θ-Al2O3 [C2/m], Zn migration by the vacancy mechanism, path: the lowest for long-range travel along one line, on Al's site, paired with a vacancy of Al, charge -4 by DFT (r2SCAN) (remark: the pair may not be bound; a rival form or path lies close; not checked against measurements) → volume of migration, defined as +∂Em/∂p 12.1 Å^3, strain derivative of the migration barrier for biaxial strain in the (001) plane (tensile positive) -289 meV/%, strain derivative of the migration barrier for uniaxial stress along [100] (tensile strain positive) 39 meV/%